Calculated properties

Crystal & Case & Theory & Remark & Result \\
\hline
otherwise hydrogen-covered silicon (001)-(2×1) surface & reaction SiHCl3(g) → SiCl3* + H* (dissociative adsorption; SiCl3 goes to the Si atom and H to the Ge atom) at the two atoms of one dimer (bare Si and bare Ge), lateral cell area of 2.36 nm² & rev-vdW-DF2//r2SCAN+rVV10 & r2SCAN+rVV10 missed its lab check on barriers & activation energy from the adsorbed state 0.68 eV; apparent barrier referenced to separated reactants 0.29 eV; reverse activation barrier E$_a$(rev) 2.23 eV; energetic span δE, max(E$_j$ − E$_i$) with state j after state i 0.68 eV \\
polar orthorhombic (Pca21) Hf0.5Zr0.5O2 with Ca on 3.12% of the cation sites and compensating vacancies on 1.56% of the O sites & (111) film at -1% biaxial strain, one quasi-random Zr16Hf15CaO63 cell, uniform polarization reversal with oxygen crossing the cation planes, through Pbcm & GGA-PBEsol & not checked against measurements & polarization switching barrier 147.4 meV per formula unit; relative energy of the reversed state (initial state = 0, dopants not redistributed) 1.1 meV per formula unit; c-axis spontaneous polarization, half the polarization change on switching 64.9 μC/cm² \\
BF adsorbate on Mo(111) & - & rev-vdW-DF2 & - & shortest B–Mo bond length between adsorbate and surface 2.13 angstrom; intra-adsorbate B–F bond length 1.35 angstrom \\
Si(100)-(2×1), with one H on each dimer atom & surface Si atom (bonded to H and 2 Si, and to In of the adsorbate; 0.1 Å above the adsorbate-free surface's top heavy atom) beside reacted InCl3 (inserted into a surface Si-Si bond), coverage 0.85 per nm² & r2SCAN ΔSCF on r2SCAN+rVV10 geometries & its lab check passed, but had no case like this; other products may be lower & E$_B$(Si 2p3/2) (adsorbate-free surface E$_{vac}$ = 0, calibrated to one experimental line) 104.03 eV; Si 2p3/2 core-level shift with respect to the substrate line 0.18 eV; initial-state contribution to the Si 2p3/2 core-level shift relative to the substrate peak -0.04 eV; Si 2p3/2 final-state shift vs. the substrate line 0.22 eV \\
scandium and tantalum co-doped HfO$_2$, antipolar orthorhombic phase (Pbca), at 3.12% and 3.12% of cation sites, respectively & zero external stress, random alloy modelled by one Hf$_{30}$ScTaO$_{64}$ SQS & r²SCAN & not checked against measurements & minimum pseudocubic lattice parameter 5.000 angstrom; intermediate-length cell edge in the pseudocubic setting 5.058 angstrom; largest of the three pseudocubic cell lengths 5.224 angstrom \\
amorphous SiO2 on monolayer MoS2 & O dangling bond (backed by one Si) (charge -1; 0.7 Å into the amorphous SiO2 from the interface; nearest its centre are O at 0.0 Å, Si at 1.5 Å and O at 2.7 Å) in a stack & PBEsol on HSE06+D3(BJ) geometries & atoms' shifts narrowly missed their lab check; one small model of the interface & defect-induced S 2p core-level binding-energy shift without final-state effects, for an individual atom 3.6 Å from the defect centre -0.39 eV; defect-induced Mo 3d core-level binding-energy shift without final-state effects, for an individual atom 3.9 Å from the defect centre -0.45 eV; defect-induced Si 2p core-level binding-energy shift without final-state effects, for an individual atom 4.0 Å from the defect centre -0.76 eV; defect-induced Si 2p core-level binding-energy shift without final-state effects, for an individual atom 4.1 Å from the defect centre -0.73 eV; defect-induced O 1s core-level binding-energy shift without final-state effects, for an individual atom 4.1 Å from the defect centre -0.53 eV; defect-induced Si 2p core-level binding-energy shift without final-state effects, for an individual atom 4.2 Å from the defect centre -0.76 eV \\
non-crystalline In–Ga–Zn oxide with [In]:[Ga]:[Zn] = 1:4:1 & H atom (no metal; nearest O at 2.22 and 2.25 Å; H at 0.771 Å) at an O vacancy holding two H (charge +1; as H2; the missing O was bonded to 3 Ga; nearest metals Ga at 1.9 Å, Ga at 2.4 Å, Ga at 2.8 Å, Ga at 3.0 Å and Ga at 3.2 Å) & LAK on r2SCAN geometries & not checked against measurements; a learned potential made the glass; this form is never the stable one in HSE06 & ¹H isotropic hyperfine coupling constant 268 MHz; ¹H HFCC (smallest-magnitude principal component) 267 MHz; principal hyperfine parameter A$_{ii}$ of ¹H (second largest in magnitude) 268 MHz; ¹H A-tensor principal value (largest by absolute value) 270 MHz \\
gas-phase ion-pair formation e⁻ + NEt → H2CN⁺ (rearranged) + CH3⁻ + e⁻ & parent molecule: ethylnitrene & r2SCAN-D4//ωB97X-D3(BJ) & not checked against measurements & thermodynamic threshold (T = 0 K) 8.68 eV \\